AlCu$_{2}$BS$_{4}$ (space group I$\bar{4}$) by an optimally tuned hybrid (PBE-based) → tuned share of exact exchange at short range 24.4 %, spread of the Wannier function that it's tuned on 3.82 Å²
perovskite sodium antimonate by an optimally tuned hybrid (PBE-based) → tuned share of exact exchange at short range 27.0 %, spread of the Wannier function that it's tuned on 0.86 Å²
NbSbO$_{4}$ (space group P$\bar{1}$) by an optimally tuned hybrid (PBE-based) → tuned share of exact exchange at short range 21.2 %, spread of the Wannier function that it's tuned on 1.18 Å²
lithium strontium phosphide (Li$_{2}$SrP$_{2}$) (space group I4/mmm) by an optimally tuned hybrid (PBE-based) → tuned share of exact exchange at short range 22.5 %, spread of the Wannier function that it's tuned on 3.10 Å²
titanium tin oxide (Ti$_{2}$Sn$_{3}$O$_{10}$) (space group Cmm2) by an optimally tuned hybrid (PBE-based) → tuned share of exact exchange at short range 22.3 %, spread of the Wannier function that it's tuned on 1.03 Å²
Rb2Sn2Te3 (space group P21/c) by an optimally tuned hybrid (PBE-based) → tuned share of exact exchange at short range 30.9 %, spread of the Wannier function that it's tuned on 3.48 Å²
BaMg2O3 (space group Immm) by an optimally tuned hybrid (PBE-based) → tuned share of exact exchange at short range 27.4 %, spread of the Wannier function that it's tuned on 1.53 Å²
Zn2Sn2As3P (space group C2) by an optimally tuned hybrid (PBE-based) → tuned share of exact exchange at short range 24.1 %, spread of the Wannier function that it's tuned on 3.91 Å²
BaSiN$_{2}$ (space group Cmce) by an optimally tuned hybrid (PBE-based) → tuned share of exact exchange at short range 22.6 %, spread of the Wannier function that it's tuned on 2.36 Å²
ZnCuAgSiTe$_{4}$ (space group I$\bar{4}$) by an optimally tuned hybrid (PBE-based) → tuned share of exact exchange at short range 31.1 %, spread of the Wannier function that it's tuned on 3.21 Å²
Ga$_{2}$Au$_{2}$TeS$_{3}$ (space group C2) by an optimally tuned hybrid (PBE-based) → tuned share of exact exchange at short range 27.3 %, spread of the Wannier function that it's tuned on 3.16 Å²
AgLa$_{3}$SiS$_{7}$ (space group P6$_{3}$) by an optimally tuned hybrid (PBE-based) → tuned share of exact exchange at short range 29.8 %, spread of the Wannier function that it's tuned on 2.53 Å²